Simulation summary

Si(100)-p(2×2) (clean, buckled dimers), gain peak (mostly the antisymmetric C-H stretch of CH3 bonded to C; the higher in wavenumber of 2 such) in the infrared difference spectrum (after less before, reacting groups only, field normal to the surface, 20 cm-1 line width) of the step Hf(NEtMe)4 → Hf(NEtMe)3* + NEtMe*, 1.2 nm² cell by r2SCAN+rVV10 (remark: the product may have lower forms) => harmonic frequency 3095 cm^-1